Calculated properties

RuAl (space group Pm-3m), free-standing 1.04 nm thick (100) film, 7 atomic layers, both faces Al-terminated, with 5.6 O atoms/nm² adsorbed in an ordered layer on the top face; PBEsol on rescaled r2SCAN geometries (remark: not checked against measurements); [E(slab + n O) − E(slab) − (n/2) E(O2)]/n without ZPE: -3.27 eV
Cu (space group Fm-3m), freestanding 1.07 nm thick membrane with (100) surface orientation, made, 6 atomic layers, with 7.8 O atoms/nm² adsorbed in an ordered layer on the top face; DFT (r2SCAN) (remark: not checked against measurements); [E(slab + n O) − E(slab) − (n/2) E(O2)]/n without ZPE: -2.05 eV
NiSi (space group Pnma), freestanding 1.17 nm thick membrane with (010) surface orientation, made, 7 atomic layers, with 3.5 O atoms/nm² adsorbed in an ordered layer on the top face; DFT (r2SCAN) (remark: not checked against measurements); [E(slab + n O) − E(slab) − (n/2) E(O2)]/n without ZPE: -3.72 eV
AlNi (space group Pm-3m), freestanding 0.61 nm thick membrane with (110) surface orientation, made, 3 atomic layers, with 8.6 O atoms/nm² adsorbed in an ordered layer on the top face; RPBE on rescaled r2SCAN geometries (remark: not checked against measurements); [E(slab + n O) − E(slab) − (n/2) E(O2)]/n without ZPE: -3.20 eV
Al (space group Fm-3m), free-standing 0.69 nm thick (111) film, 3 atomic layers, with 7.3 O atoms/nm² adsorbed in an ordered layer on the top face; DFT (r2SCAN) (remark: not checked against measurements); [E(slab + n O) − E(slab) − (n/2) E(O2)]/n without ZPE: -4.93 eV
CuAl2 (space group I4/mcm), free-standing 1.84 nm thick (110) film, 17 atomic layers, both faces Al-terminated and cut 1.35 Å above the next Al layer, with 4.9 O atoms/nm² adsorbed in an ordered layer on the top face; DFT (r2SCAN) (remark: not checked against measurements); [E(slab + n O) − E(slab) − (n/2) E(O2)]/n without ZPE: -4.41 eV
Rh (space group Fm-3m), freestanding 1.1 nm thick membrane with (111) surface orientation, made, 5 atomic layers, with 8 O atoms/nm² adsorbed in an ordered layer on the top face; PBEsol on rescaled r2SCAN geometries (remark: not checked against measurements); [E(slab + n O) − E(slab) − (n/2) E(O2)]/n without ZPE: -2.10 eV
MoSi2 (space group I4/mmm), freestanding 0.59 nm thick membrane with (101) surface orientation, made, 6 atomic layers, both faces Si-terminated and cut 0.99 Å above the next Mo layer, with 7.4 O atoms/nm² adsorbed in an ordered layer on the top face; DFT (r2SCAN) (remark: not checked against measurements); [E(slab + n O) − E(slab) − (n/2) E(O2)]/n without ZPE: -3.26 eV